Computed values

Calculations on ZrMoGa3 [I4/m, No. 87] (without spin polarization) with r2SCAN yield a mass per unit volume of 7.92 g cm⁻³, a cohesive energy of 4.25 eV atom⁻¹ and a N(E_F) of 0.555 per eV per atom.

Calculations on the (11-20) surface of Fe4GeO8 [R3m] with r2SCAN yield an E_surf of 1.14 J m-2.

With r2SCAN+rVV10, we obtain for TaVSbTe6 [P-1, No. 2] a mass per unit volume of 6.88 g cm⁻³, a formation energy with respect to competing phases of 50 meV atom⁻¹, a cohesive energy of 3.77 eV atom⁻¹ and a N(E_F) of 0.18 per eV per atom.

Calculations on NdVAsO [P4/nmm, No. 129] with HSE06 (remark: 4f levels left out) yield a calculated band gap of 0.00 eV.

Calculations on Ag3SbO3 [R3c, No. 161] with r2SCAN+rVV10 yield a ΔE_f of -0.65 eV atom⁻¹.

With r2SCAN, we obtain for RhAl2Si [Pnma, No. 62] (without spin polarization) a mass per unit volume of 5.03 g cm⁻³, a cohesive energy of 4.87 eV atom⁻¹ and a N(E_F) of 0.224 per eV per atom.

Calculations on CrS [F-43m] with r2SCAN (remark: the magnetic order is undecided) yield a magnetic moment of 2.00 μB/atom.

With r2SCAN, we obtain for V3Mn4Ga [R-3m] an atomic volume of 13.6 Å³/atom.

With r2SCAN+rVV10, we obtain for the Fr4SnTe4(102) surface [P-421c, No. 114] an E_surf of 0.27 J m-2.

With r2SCAN, we obtain for Ca2Cu2Te3 [P-1, No. 2] (without spin polarization) a ΔE_f of -1.11 eV atom⁻¹.

Calculations on diarsenic tritelluride (As2Te3) [Cmc21, No. 36] with r2SCAN+D4 yield a ΔE_f of 0.07 eV atom⁻¹. In experiments on As2Te3 (C2/m), the formation enthalpy is -9 kcal/mol (298 K).

Calculations on DyNiPtO4 [Pnma, No. 62] with r2SCAN+U yield an atomic volume of 11.2 Å³/atom.